reaction Ir(MeCp)(chd)* + O* → Ir(MeCp)* + cyclo[CH(O)CHCH2CH2CHCH]* on Ir(100), chd: 1,3-cyclohexadiene by harmonic transition-state theory on r2SCAN+rVV10//rev-vdW-DF2 (remark: the same calculation in rev-vdW-DF2 missed its lab check on barriers; the path may rise further; the barrier may be far too high, as the path may not begin at the reactant's lowest pose; only an estimate, as no saddle converged) -> log10 of the site-normalized backward rate constant in s⁻¹ at unit coverages, 300 °C -7.6
splitting of SiH₃CH₃* into CH₃* and SiH₃* on the silicon-terminated (110) face of Mo₃Si already carrying 5.9 adsorbed iodine atoms per square nanometer, slab cell with a surface area of 1.35 nm² by harmonic transition-state theory on r2SCAN+rVV10//rev-vdW-DF2 (remark: the same calculation in rev-vdW-DF2 missed its lab check on clean surfaces' barriers; an adsorbed state may be short-lived; the layer rearranges into a higher form than its reference, and a lower one may exist) -> log10 of the site-normalized backward rate constant in s⁻¹ at unit coverages, 300 °C 10.3
CH₃CH₂I(ads) → CH₂CH₂I(ads) + H(ads) on Ru(0001) at a CO precoverage of 9.8 nm⁻², slab cell with a surface area of 1.02 nm² by harmonic transition-state theory on r2SCAN+rVV10//rev-vdW-DF2 (remark: the same calculation in rev-vdW-DF2 missed its lab check on clean surfaces' barriers; an adsorbed state may be short-lived; only an estimate, as no saddle converged; further bonds break past the saddle) -> log10 of the site-normalized backward rate constant in s⁻¹ at unit coverages, 300 °C 9.5
the reaction Mo(cyclo[CCHCHCHCH])(CO)2(NO)* → Mo(CO)2(NO)* + cyclo[CCHCHCHCH]* on Mo(110) by harmonic transition-state theory on rev-vdW-DF2 (remark: this method missed its lab check on barriers; the barrier may be far too high, as the path may not begin at the reactant's lowest pose) -> log10 of the site-normalized backward rate constant in s⁻¹ at unit coverages, 300 °C 1.8
reaction dmap* → CH3N(CH2)CH2CH(CH3)O* + H* on Al/Cu-terminated θ-CuAl2(101), dmap: 1-dimethylamino-2-propoxide by harmonic transition-state theory on rev-vdW-DF2 (remark: this method missed its lab check on barriers; the surface itself rearranges) -> log10 of the site-normalized backward rate constant in s⁻¹ at unit coverages, 300 °C 3.1
H abstraction from adsorbed SiH₃N(C(CH₃)(NCH(CH₃)₂))(CH(CH₃)₂) to give adsorbed SiH₂N(C(CH₃)(NCH(CH₃)₂))(CH(CH₃)₂) and adsorbed H on the Ni/Si-terminated NiSi(010) surface (axes b < a < c) by harmonic transition-state theory on optB88-vdW//rev-vdW-DF2 (remark: the same calculation in rev-vdW-DF2 missed its lab check on barriers) -> log10 of the site-normalized backward rate constant in s⁻¹ at unit coverages, 300 °C 5.7, log10 of the reactive sticking coefficient at 300 °C 0.0
dissociation of Si₃H₈* into SiH₃SiH₂* and SiH₃* on the Si-terminated CoSi₂(111) slab precovered by CH₂CHCH₂ at 6.3 per nm², slab cell with a surface area of 1.12 nm² by harmonic transition-state theory on RPBE//rev-vdW-DF2 (remark: the surface itself rearranges; the layer rearranges into a higher form than its reference, and a lower one may exist; the search may have missed a lower arrangement of the layer; no saddle, and the path may rise further) -> log10 of the site-normalized backward rate constant in s⁻¹ at unit coverages, 300 °C 13.1